Computed values

monoclinic BAl$_{3}$N$_{2}$P$_{2}$ in Pm | DFT-PBE | average B-site bond length (2 nearest neighbors) 1.587 angstrom